compound, system, functional, remark, ionisation energy I from bulk E_v at the surface with positive bound charge [eV], bulk-based ionization potential (IP) of the negative polar face [eV]
"substrate-free ZrO2 film with a thickness of 5 cation layers, cut parallel to the (111) plane of the polar Pca21 crystal", "polar axis c, 1×2 cell, with 3 × (OH⁻ added on the positive face and H⁺ added on the negative face) per 92 Å² cell", r²SCAN+rVV10, the same calculation in HSE06 missed its lab check; sensitive to the arrangement of H; the k-mesh can miss a band edge, 6.56, 5.90